First-principles data

formula & symmetry & theory & highest zone-centre vibration of the computed cell [cm⁻¹] \\
\hline
TiO2 & Fd-3m & r2SCAN & 1010 \\